Simulation summary

Calculations on rhombohedral Pb<sub>5</sub>STe<sub>4</sub> [R-3m, #166] ((11-20)-plane biaxial strain: +0.75%) with PBEsol yield a hole effective mass (harmonic mean over directions) of 0.113 m_e, an E(ε) − E(0) of 0.946 meV/atom and a ⟨σ<sub>∥</sub>⟩ (tension positive) of 0.650 GPa. With TASK, we obtain for orthorhombic Ga<sub>2</sub>STe<sub>2</sub> [Imm2, #44] ((100)-plane biaxial strain: -1.5%) a hole effective mass (harmonic mean over directions) of 0.368 m_e. With r2SCAN+D3(BJ), we obtain for C11H17NO3 [P1] (+1.5% uniaxial strain along [001]) (remark: doubtful) a hole effective mass (harmonic mean over directions) of 4.592 m_e. With r2SCAN+D4, we obtain for triclinic C<sub>7</sub>H<sub>7</sub>FN<sub>2</sub>S [P-1, #2] (P = 2 GPa) a hole effective mass (harmonic mean over directions) of 3.126 m_e. Calculations on monoclinic C<sub>2</sub>F<sub>3</sub>N [P2<sub>1</sub>/c, #14] (P = 1.5 GPa) with r2SCAN+D3(BJ) (remark: doubtful) yield a hole effective mass (harmonic mean over directions) of 5.557 m_e. With PBEsol, we obtain for tetragonal RbCs<sub>2</sub>SbF<sub>6</sub> [I4/m, #87] a hole effective mass (harmonic mean over directions) of 2.095 m_e. Calculations on tetragonal SnCdBeO<sub>4</sub> [I-4, #82] with PBEsol+D3(BJ) yield a hole effective mass (harmonic mean over directions) of 2.406 m_e. Calculations on In4GaAlAs6 [Cm] with r2SCAN+D3(BJ) yield a hole effective mass (harmonic mean over directions) of 0.083 m_e. Calculations on C2H4N2Se2 [P21/c] with r2SCAN (remark: doubtful) yield a hole effective mass (harmonic mean over directions) of 1.323 m_e. With N12, we obtain for monoclinic AlScLu<sub>2</sub>O<sub>6</sub> [C2/m, #12] a hole effective mass (harmonic mean over directions) of 1.242 m_e. With PBEsol, we obtain for LiLuPdGe [F-43m] a hole effective mass (harmonic mean over directions) of 0.223 m_e, a Hill shear modulus of 45.33 GPa, a Young's modulus (Voigt–Reuss–Hill average) of 118.6 GPa, a c<sub>11</sub> of 136.0 GPa and a c<sub>12</sub> of 86.72 GPa. Calculations on monoclinic AlInCu<sub>2</sub>O<sub>4</sub> [P2/m, #10] ((100)-plane biaxial strain: -0.5%) with PBEsol yield a hole effective mass (harmonic mean over directions) of 1.139 m_e, an E(ε) − E(0) of 0.473 meV/atom and a ⟨σ<sub>∥</sub>⟩ (tension positive) of -1.088 GPa. Calculations on orthorhombic Lu<sub>2</sub>SSe<sub>2</sub> [Immm, #71] (+2% axial strain along [001] at fixed cross-section) with AM05 yield a hole effective mass (harmonic mean over directions) of 0.335 m_e. With r2SCAN+D3(BJ), we obtain for orthorhombic CI<sub>3</sub>F [Pnma, #62] (P = 4.5 GPa) (remark: doubtful) a hole effective mass (harmonic mean over directions) of 0.801 m_e. Calculations on rhombohedral Ga<sub>4</sub>BP<sub>5</sub> [R3m, #160] (P = 3 GPa) with r2SCAN+D3(BJ) yield a hole effective mass (harmonic mean over directions) of 0.241 m_e. With WC, we obtain for orthorhombic MgSr<sub>2</sub>Se<sub>3</sub> [Immm, #71] a hole effective mass (harmonic mean over directions) of 0.390 m_e. With r2SCAN+rVV10, we obtain for Pb2ZnO2Cl2 [C2/m] a hole effective mass (harmonic mean over directions) of 1.067 m_e. Calculations on Rb2SeCl6 [Fm-3m] with SCAN yield a hole effective mass (harmonic mean over directions) of 2.072 m_e. Calculations on trigonal Al<sub>3</sub>In<sub>3</sub>P<sub>4</sub>As<sub>2</sub> [P3m1, #156] ((0001)-plane biaxial strain: +3%) with r2SCAN yield a hole effective mass (harmonic mean over directions) of 0.268 m_e, an E(ε) − E(0) of 20.19 meV/atom and a ⟨σ<sub>∥</sub>⟩ (tension positive) of 4.342 GPa. With r2SCAN+D3(BJ), we obtain for triclinic C<sub>16</sub>H<sub>11</sub>ClO [P1, #1] (ε_[010] = +1.5%, uniaxial) a hole effective mass (harmonic mean over directions) of 2.818 m_e, an E(ε) − E(0) of 0.045 meV/atom and an axial stress under uniaxial loading (tensile positive) of 0.148 GPa. Calculations on rhombohedral Ti<sub>2</sub>SrBaO<sub>6</sub> [R3m, #160] with PBEsol (remark: doubtful) yield a hole effective mass (harmonic mean over directions) of 1.357 m_e. Calculations on monoclinic TiZrO<sub>4</sub> [P2/c, #13] (under biaxial strain of -3% in the (010) plane, other dimensions fixed) with r2SCAN yield a hole effective mass (harmonic mean over directions) of 1.643 m_e, an E(ε) − E(0) of 39.41 meV/atom and a ⟨σ<sub>∥</sub>⟩ (tension positive) of -20.47 GPa. Calculations on tetragonal InSc<sub>4</sub>N<sub>5</sub> [I4/m, #87] with PBEsol yield a hole effective mass (harmonic mean over directions) of 0.433 m_e. With PBEsol, we obtain for cubic IrHfLiGe [F-43m, #216] a hole effective mass (harmonic mean over directions) of 0.621 m_e, a Hill shear modulus of 76.98 GPa, a Young's modulus (Voigt–Reuss–Hill average) of 200.4 GPa, a c<sub>11</sub> of 228.3 GPa and a c<sub>12</sub> of 138.7 GPa.